First-principles data

HSE06 run on wurtzite ZnO in P63mc, Ru on Zn's site, charge +3, spin 1/2, about Cs symmetry, nucleus: O with 1 Ru at 1.84 Å and 3 Zn at 2.12 to 2.17 Å, 1.84 Å from the atom with the most spin, mean of 2 alike finished: smallest-magnitude principal value of the ¹⁷O hyperfine tensor = 2.33 MHz, intermediate-magnitude principal value of the ¹⁷O hyperfine tensor = 6.21 MHz, oxygen-17 hyperfine interaction tensor eigenvalue farthest from zero = -16.5 MHz, core spin-polarisation contribution to A_iso(¹⁷O) = 0.97 MHz
HSE06 run on m-HfO₂, O monovacancy adjacent to La on the Hf site (VO–LaHf), charge -2, spin 1/2, on the O site with 3 Hf at a mean 2.08 Å, about C1 symmetry, nucleus: O with 4 Hf at 2.15 to 2.31 Å, 3.96 Å from the atom with the most spin finished: smallest-magnitude principal value of the ¹⁷O hyperfine tensor = -5.80 MHz, intermediate-magnitude principal value of the ¹⁷O hyperfine tensor = -5.88 MHz, oxygen-17 hyperfine interaction tensor eigenvalue farthest from zero = -11.7 MHz, core spin-polarisation contribution to A_iso(¹⁷O) = 1.18 MHz
HSE06 run on ordered Hf₀.₅Zr₀.₅O₂ in Pc, interstitial O adjacent to interstitial O (Oᵢ–Oᵢ), polar orthorhombic phase, Hf and Zr in alternate (001) planes, charge -1, spin 1/2, about C1 symmetry, nucleus: O with 1 O at 2.01 Å, 2 Hf at 2.06 to 2.46 Å and 1 Zr at 2.10 Å, part of the defect and with the most spin (remark: this charge is never the stable one) finished: smallest-magnitude principal value of the ¹⁷O hyperfine tensor = 27.4 MHz, intermediate-magnitude principal value of the ¹⁷O hyperfine tensor = 28.8 MHz, oxygen-17 hyperfine interaction tensor eigenvalue farthest from zero = -244 MHz, core spin-polarisation contribution to A_iso(¹⁷O) = 78.4 MHz
HSE06 run on α-Al₂O₃, F on the O site (FO), charge 0, spin 1/2, about C2 symmetry, nucleus: O with 4 Al at 1.87 to 1.99 Å, 1.89 Å from the atom with the most spin, mean of 2 alike (remark: this charge is never the stable one) finished: smallest-magnitude principal value of the ¹⁷O hyperfine tensor = -49.8 MHz, intermediate-magnitude principal value of the ¹⁷O hyperfine tensor = -49.9 MHz, oxygen-17 hyperfine interaction tensor eigenvalue farthest from zero = -57.2 MHz, core spin-polarisation contribution to A_iso(¹⁷O) = 0.79 MHz
HSE06 run on low quartz (SiO₂), F on the O site adjacent to B on the Si site (FO–BSi), charge -1, spin 1/2, about C1 symmetry, nucleus: O with 2 Si at 1.61 Å, 3.91 Å from the atom with the most spin (remark: this charge is never the stable one) finished: smallest-magnitude principal value of the ¹⁷O hyperfine tensor = -4.03 MHz, intermediate-magnitude principal value of the ¹⁷O hyperfine tensor = -4.06 MHz, oxygen-17 hyperfine interaction tensor eigenvalue farthest from zero = -6.02 MHz, core spin-polarisation contribution to A_iso(¹⁷O) = 0.35 MHz
HSE06 run on HfSiO₄ in I4₁/amd, N on the O site (NO), charge +2, spin 1/2, about C1 symmetry, nucleus: O with 1 N at 1.41 Å, 1 Si at 1.77 Å and 2 Hf at 2.46 to 2.49 Å, 1.41 Å from the atom with the most spin (remark: a lower, rearranged state exists) finished: smallest-magnitude principal value of the ¹⁷O hyperfine tensor = 1.13 MHz, intermediate-magnitude principal value of the ¹⁷O hyperfine tensor = -3.45 MHz, oxygen-17 hyperfine interaction tensor eigenvalue farthest from zero = -44.0 MHz, core spin-polarisation contribution to A_iso(¹⁷O) = 8.25 MHz
HSE06 run on cubic Y2O3 in Ia-3, interstitial O, charge +1, spin 1/2, about C1 symmetry, nucleus: O with 1 O at 1.32 Å and 3 Y at 2.31 to 2.60 Å, 1.32 Å from the atom with the most spin finished: smallest-magnitude principal value of the ¹⁷O hyperfine tensor = 35.6 MHz, intermediate-magnitude principal value of the ¹⁷O hyperfine tensor = 39.1 MHz, oxygen-17 hyperfine interaction tensor eigenvalue farthest from zero = -171 MHz, core spin-polarisation contribution to A_iso(¹⁷O) = 56.0 MHz
HSE06 run on β-Si₃N₄, O interstitial adjacent to a Si monovacancy (Oᵢ–V_Si), charge +3, spin 1/2, about C1 symmetry, nucleus: O with 2 N at 1.37 to 1.41 Å, part of the defect, 1.37 Å from the atom with the most spin finished: smallest-magnitude principal value of the ¹⁷O hyperfine tensor = 11.2 MHz, intermediate-magnitude principal value of the ¹⁷O hyperfine tensor = 13.9 MHz, oxygen-17 hyperfine interaction tensor eigenvalue farthest from zero = -25.3 MHz, core spin-polarisation contribution to A_iso(¹⁷O) = 7.53 MHz